Simulation summary

| compound | case | method | remark | upper bound of the ALD temperature window, 50–400 °C scan [°C] |
|---|---|---|---|---|
| thermal ALD of Rh on Rh(111) from Rh(acac)(CO)2, then CH3CH2I, then H2 | doses: 10 Pa for 2 s then 100 Pa for 10 s then 100 Pa for 10 s, with 5 s purges, acac: acetylacetonate | a mean-field microkinetic model on r2SCAN+rVV10//rev-vdW-DF2 (worse than guessing on published processes) | this model missed its lab check; the model has no sink for the precursor's carbon, so any that stays limits growth; no sign that the precursor is stable; saturation is unsure, as dense layers rebuild the surface; the slab's lower magnetic state isn't used | 325 |
| thermal ALD of Ru on Ru(0001) from Ru(EtCp)(dmpd), then O2, then CH3OH | doses: 10 Pa for 2 s then 100 Pa for 10 s then 100 Pa for 10 s, with 5 s purges, dmpd: 2,4-dimethylpentadienyl | a mean-field microkinetic model on rev-vdW-DF2 (worse than guessing on published processes) | this model missed its lab check; the model has no sink for the precursor's carbon, so any that stays limits growth; no sign that the precursor is stable; rests on which adsorbates are assumed to crowd each other; the precursor may go on decomposing, so the real window may end far lower; the film may be impure | 400 |